First-principles data

We ran r²SCAN on w-InN (ε_biax = +0.75% in the (0001) plane) and found that its (0001) out-of-plane strain is -0.596 %.
We ran HSE06 on Cd₅SSeTe₃ in R3m (ε_biax = +1.5% in the (0001) plane) and found that its (0001) out-of-plane strain is -1.153 %.
When V3FeAl2C2 in P3m1 (+1% biaxial strain in the (0001) plane) is calculated with r²SCAN, the (0001) out-of-plane strain is -0.654 %.
When Ni₃AuSn₂ in P6₃/mmc (ε_biax = +0.75% in the (0001) plane) is calculated with r²SCAN, the (0001) out-of-plane strain is -0.496 %.